Calculated properties

With PBE, we obtain for BaPb₃ (R3̄m, #166) (ε_[0001] = +2%, uniaxial) a DOS near E_F (about ±0.4 eV) of 0.473 states/eV per atom.